Cl1 Fe1 O2 Sr1 (C2/m, no. 12) | DFT-r2SCAN (remark: not the ground state) | magnetic moment per atom: 1.0 μB/atom
potassium titanium tin oxide K2TiSnO6 (P4mm, no. 99), Mn replacing Ti (Mn(Ti)), site fraction 1/4 | DFT (LDA) | largest local magnetic moment (spin contribution): 0.000 μB
intermetallic Mg5Sc3 (Cmmm, no. 65), Lu replacing Sc (Lu(Sc)) (14-fold site), site fraction 1/12 | TPSS | N(E) within ~0.4 eV of EF: 0.864 states/eV per atom
LaRhSn (P31m), Ga substituting for Sn, 1 in 9 | DFT-r2SCAN | unit-cell edge length a: 7.466 angstrom | c-axis lattice parameter: 4.246 angstrom | average of the 12 shortest interatomic distances from the doping site: 3.134 angstrom | relative change in volume per atom: -0.968 %